DFT results

Within VASP (PBEsol with hybrid band edges), 10^20.7 cm⁻³ Al-doped 4H-SiC from growth at 1800 °C and anion share 1 is found to have a log10 of the holes per cm³ of 17.97, an acceptor level of 0.354 eV and a supersaturation of 0.573 eV.
Within our DFT code (r2SCAN), Ga-doped Ge with a doping level of 10^19.8 cm⁻³ and a growth temperature of 900 °C is found to have a log10 of the holes per cm³ of 19.80, an acceptor level of 0.00847 eV and a log10 of the solubility per cm³ of 20.94.
Within our DFT code (r2SCAN), SnSe:Ag ([Ag] = 10^19.6 cm⁻³, growth temperature 500 °C, anion share 1) is found to have a log10 of the holes per cm³ of 20.05, an acceptor level of 0.000865 eV, a log10 of the compensating charge per cm³ of 14.87 and a supersaturation of -0.0272 eV.
SnS, doped with 10^19.6 cm⁻³ Na, grown at 550 °C with anion share 1 was studied in VASP (PBEsol), where its log10 of the holes per cm³ equals 19.92, its log10 of the compensating charge per cm³ equals 13.19 and its supersaturation equals -0.328 eV.
WS2:Ta ([Ta] = 10^20.34 cm⁻³, growth temperature 650 °C, anion share 0.3) was studied in VASP (PBEsol with hybrid band edges), where its log10 of the holes per cm³ equals 19.36 and its supersaturation equals -0.0918 eV.
Within our DFT code (r2SCAN), MoS2:Nb ([Nb] = 10^19.6 cm⁻³, growth temperature 600 °C, anion share 0) is found to have a log10 of the holes per cm³ of 19.21, an acceptor level of 0.0980 eV, a log10 of the solubility per cm³ of 19.63 and a supersaturation of -0.0159 eV.